Simulation summary

Compound, Symmetry, Method, Remark, Formation energy [eV/atom], lab value
tetragonal BaAlIn3, I4mm, r2SCAN, -, -0.45, -
orthorhombic CdZn3Te2S2, Amm2, r2SCAN, -, -0.68, -
hexagonal Ti3Ir2Ge3, P-62m, r2SCAN, -, -0.68, -
rhombohedral K2InBiBr6, R3, PET-OMat-S (machine-learned potential), -, -1.30, -
triclinic MgZn3Sn4As8, P1, LDA, doubtful: it includes the strain energy of another functional's geometry, -0.15, -
YbNi4Zn, F-43m, PBEsol, -, -0.27, -
PbF2, Fm-3m, r2SCAN, -, -2.59, "formation enthalpy -675.99 kJ/mol (β, 298.15 K)"
In4Al3N6As, R3m, PET-OMAD-S (machine-learned potential), -, -0.37, -
Zr3NiAuCuAl3, P-6, r2SCAN, -, -0.65, -
tetragonal Cs2ZnF4, I4/mmm, SCAN+rVV10, -, -2.89, -
tetragonal GaGe2P, I-42d, PBEsol, -, -0.05, -
tetragonal SrIr2As2, I4/mmm, HSE06, -, -0.74, -